Simulation summary

PBEsol gives ScZrNi2 (Fm-3m) a bulk modulus B$_{0}$ of 137 GPa.
r2SCAN predicts that GaZn$_{2}$Ca$_{3}$ (P4/mmm) has a calculated energy gap of 0.00 eV.
PBEsol predicts that Ni$_{3}$W$_{4}$ (Cm) has an average volume per atom of 13.6 Å³/atom.
r²SCAN+SOC gives the (010) facet of Au$_{6}$La$_{5}$Sr (Cmmm) (7.9 Å film) (remark: doubtful: it includes the strain energy of another functional's geometry) a surface energy σ of 0.84 J m⁻².
TASK predicts that GaSb (R-3m) has a calculated energy gap of 0.58 eV. Experiment gives GaSb (zinc-blende, F-43m) a band gap of 0.68 eV (direct).
PBEsol gives V substituting for Cd in Cu2CdSiS4 (Pmn21) (1 in 4) a total spin magnetic moment of the cell of 3 μB and a maximum local spin moment of 2.299 μB.
MACE-MPA-0 (machine-learned potential) predicts that a neutral P-on-Ga antisite defect (next to 1 N) in Al$_{2}$Ga$_{2}$N$_{3}$P (R3m) (32-atom cell, from the pure elements) (remark: doubtful) has a formation enthalpy of 0.65 eV.
HSE12s gives a (010) film of MnPdTe4 (about 8 Å thick ({11-20} on the underlying hexagonal axes), with Fe for the outermost Mn) a net spin moment of 0.53 μB per atom.
PBEsol gives Cd$_{2}$Mg$_{2}$TeSe$_{3}$ (C2) a longitudinal sound speed in the polycrystalline material of 3.759 km s⁻¹, a transverse acoustic velocity v$_{T}$ in polycrystalline form of 1.762 km s⁻¹ and a Debye temperature from elastic constants of 193.0 K.
r2SCAN predicts that a neutral Pd vacancy defect in Au$_{5}$Pd$_{2}$Mg (Pbam) (32-atom cell) has an average nearest-neighbor outward relaxation at the defect site of -0.030 Å and a maximum host-atom displacement Δr$_{max}$ of 0.059 Å.
r2SCAN gives a neutral Sc vacancy defect (site 4 of 4) in Ag$_{2}$CoSc$_{6}$ (Amm2) (27-atom cell) a maximum host-atom displacement Δr$_{max}$ of 0.553 Å.
PET-OMAD-S (machine-learned potential) gives a neutral N-on-C antisite defect in Nb$_{2}$Hf$_{2}$CN$_{3}$ (P2/m) (32-atom cell, from the pure elements) a formation enthalpy of -1.94 eV.
v2-sregTM predicts that Fe replacing Rh (14-fold site) in Pt$_{3}$RhSc$_{3}$ (R-3) (1 in 4) has a near-Fermi-level density of states (DOS, window half-width ≈ 0.4 eV) of 0.595 states/eV per atom, a spin polarisation in the vicinity of the Fermi level of -6.74 %, a total spin magnetic moment of the cell of 3.425 μB and a maximum local spin moment of 3.110 μB.
r2SCAN gives the (110) facet of SnSi$_{3}$C$_{2}$Ge$_{2}$ (Fmm2) (7.4 Å film) a surface energy σ of 1.04 J m⁻².
r²SCAN+rVV10 gives Sc$_{2}$Fe$_{2}$CSn$_{2}$ (C2/m) a near-Fermi-level density of states (DOS, window half-width ≈ 0.2 eV) of 0.394 states/eV per atom, a spin polarisation in the vicinity of the Fermi level of -10.53 % and a maximum local spin moment of 2.622 μB.
r2SCAN gives elpasolite NiNaRb$_{2}$F$_{6}$ (remark: doubtful: the run may have ended in a false, metastable or unconverged electronic or spin state) a net spin moment of 0.30 μB per atom.
MN15 gives Sn replacing Ga (site 2 of 4) in Al$_{4}$Ga$_{4}$As$_{5}$Sb$_{3}$ (P3m1) (1 in 12) (remark: doubtful) a total spin magnetic moment of the cell of 0.000 μB and a maximum local spin moment of 0.000 μB.
optB88-vdW gives a neutral Cl vacancy defect (site 3 of 3) in C$_{3}$Se$_{2}$Cl$_{4}$ (P2$_{1}$/m) (36-atom cell) a total spin magnetic moment of the cell of 1 μB and a maximum local spin moment of 0.424 μB.
r2SCAN gives the (10-10) facet of Ni$_{2}$YMgSi$_{2}$ (P-3m1) (10.5 Å film) an avg. NN distance r$_{NN}$ of 2.435 Å, a film thickness t from the outermost nuclear positions of 9.224 Å and a shortest interatomic distance of 2.192 Å.
HSE06 gives the (001) facet of Ga$_{2}$Ir$_{4}$SrGe$_{4}$ (I-42m) (4.5 Å film) a calculated energy gap of 0.00 eV.
LDA predicts that the (110) facet of ZnCrTi$_{2}$ (P4/mmm) (10.8 Å film) (remark: doubtful: it includes the strain energy of another functional's geometry) has a surface energy σ of 2.33 J m⁻².
rigid-ion Morse (force field) gives SiGe$_{5}$O$_{12}$ (Cm) (remark: doubtful: the cell and its end members may not have kept one structure) an excess enthalpy over a mechanical mixture of Ibam SiO$_{2}$ and Ibam GeO$_{2}$ of 4.259 meV/atom.
HSE06 gives a neutral Cs vacancy defect (next to 2 As, 4 Ca, 4 Cs and 4 P) in Ca$_{2}$Cs$_{2}$PAs (P4mm) (48-atom cell) a calculated maximum bandgap in the neighbourhood of the Fermi energy of 2.151 eV, a total spin magnetic moment of the cell of 1 μB and a maximum local spin moment of 0.123 μB.
r²SCAN+rVV10 gives Pd2AuCu3 (P4/mmm) an average volume per atom of 13.4 Å³/atom.